First-principles data

| compound | space group | system | measured | functional | result |
|---|---|---|---|---|---|
| PbSi5Ge6 | P3m1 | Bi at the Ge position (site 2 of 6), 1-in-18 replacement | - | HSE06 | near-Fermi-level density of states (DOS, window half-width ≈ 0.4 eV) 0.217 states/eV per atom |
| Ir7Nb5 | Pmm2 | Ag at the Ir position (site 5 of 5), 1-in-14 replacement | - | GAM | near-Fermi-level density of states (DOS, window half-width ≈ 0.4 eV) 0.851 states/eV per atom |
| GeSiC | P-3m1 | neutral antisite Si on the C sublattice, periodic cell with 24 atoms | - | GFN1-xTB (tight binding) | near-Fermi-level density of states (DOS, window half-width ≈ 0.4 eV) 0.125 states/eV per atom |
| iron(II,III) oxide (Fe3O4) | I41/amd | - | Fe3O4 (Fd-3m): ordered moment = 3.82 μB (for Fe, A site, polarized neutron diffraction) | v2-sregTM | near-Fermi-level density of states (DOS, window half-width ≈ 0.4 eV) 0.650 states/eV per atom; spin polarization near the Fermi level -56.21 %; maximum spin magnetic moment on a single atom 3.987 Bohr magnetons |
| Co2NiCuAl4 | P4/mmm | neutral H interstitial, 32-atom cell | - | PBEsol | near-Fermi-level density of states (DOS, window half-width ≈ 0.4 eV) 0.532 states/eV per atom; spin polarization near the Fermi level -2.86 %; net μ_spin per cell 1.22 Bohr magnetons; maximum spin magnetic moment on a single atom 0.220 Bohr magnetons |
| Ta5B2Ge | Fmmm | Hf at the Ta position (4-fold site), 1-in-20 replacement | - | PBEsol | near-Fermi-level density of states (DOS, window half-width ≈ 0.4 eV) 0.389 states/eV per atom |
| AlAu | P4/nmm | neutral interstitial C atom, periodic cell with 32 atoms | - | r2SCAN+SOC | near-Fermi-level density of states (DOS, window half-width ≈ 0.4 eV) 0.216 states/eV per atom |
| Ni9Ti2Zr4 | Cm | - | - | BEEF-vdW | near-Fermi-level density of states (DOS, window half-width ≈ 0.4 eV) 0.855 states/eV per atom |
| Ga5Cu6Sc3 | C2/m | neutral missing Sc atom (12-fold site), periodic cell with 28 atoms | - | r2SCAN+SOC | near-Fermi-level density of states (DOS, window half-width ≈ 0.4 eV) 0.452 states/eV per atom |
| Cu5Sc6Mg | Cmmm | neutral missing Sc atom (next to 6 Cu, 2 Mg and 6 Sc), periodic cell with 36 atoms | - | HSE12 | near-Fermi-level density of states (DOS, window half-width ≈ 0.4 eV) 0.508 states/eV per atom |
| ordered Zr0.5Ti0.5Te2 | P2/m | Li at the Ti position, 1-in-4 replacement | - | LDA | near-Fermi-level density of states (DOS, window half-width ≈ 0.4 eV) 0.444 states/eV per atom |
| AgZn4 | I4/mmm | neutral Zn vacancy (next to 12 Zn), 25-atom cell | - | SOGGA | near-Fermi-level density of states (DOS, window half-width ≈ 0.4 eV) 0.271 states/eV per atom |
| Bi4Ni3CoZr4 | P-43m | - | - | HSE06 | near-Fermi-level density of states (DOS, window half-width ≈ 0.4 eV) 0.427 states/eV per atom |
| SrRu2GeAs | I4mm | neutral As vacancy, 25-atom cell | - | rev-vdW-DF2 | near-Fermi-level density of states (DOS, window half-width ≈ 0.4 eV) 0.561 states/eV per atom |
| ordered Nb2Se0.5S0.5 | Imma | - | - | MS-PBEl | near-Fermi-level density of states (DOS, window half-width ≈ 0.4 eV) 0.590 states/eV per atom |
| Co5Ni3Ag2 | P3m1 | Cd substituting for Ag (next to 6 Ag, 3 Co and 3 Ni), 12.5% Cd | - | TASK | near-Fermi-level density of states (DOS, window half-width ≈ 0.4 eV) 0.791 states/eV per atom; spin polarization near the Fermi level -65.66 %; net μ_spin per cell 43.89 Bohr magnetons; maximum spin magnetic moment on a single atom 1.937 Bohr magnetons |
| MoNbZr | Imma | neutral antisite Mo on the Zr sublattice, periodic cell with 36 atoms | - | rev-vdW-DF2 | near-Fermi-level density of states (DOS, window half-width ≈ 0.4 eV) 0.980 states/eV per atom |
| Mo4Nb | I4/m | - | - | PBEsol | near-Fermi-level density of states (DOS, window half-width ≈ 0.4 eV) 0.547 states/eV per atom |
| SnAu2U | R-3m | - | - | r²SCAN | near-Fermi-level density of states (DOS, window half-width ≈ 0.4 eV) 0.629 states/eV per atom; maximum spin magnetic moment on a single atom 2.504 Bohr magnetons |
| ZnAuLa2Si2 | P-6m2 | - | - | r2SCAN+SOC | near-Fermi-level density of states (DOS, window half-width ≈ 0.4 eV) 0.610 states/eV per atom |
| InAl2PSb2 | P3m1 | neutral P vacancy, 54-atom cell | - | PBEsol | near-Fermi-level density of states (DOS, window half-width ≈ 0.4 eV) 0.183 states/eV per atom |
| Pt7Ag5 | Pmm2 | - | - | vdW-DF | near-Fermi-level density of states (DOS, window half-width ≈ 0.4 eV) 0.744 states/eV per atom |
| RuMoWV | F-43m | - | - | HSE06 | near-Fermi-level density of states (DOS, window half-width ≈ 0.4 eV) 0.764 states/eV per atom |
| Y2PtSi3 | P6/mmm | Hf substituting for Y (next to 12 Si), 1 in 8 | - | HSE06 | near-Fermi-level density of states (DOS, window half-width ≈ 0.4 eV) 0.252 states/eV per atom |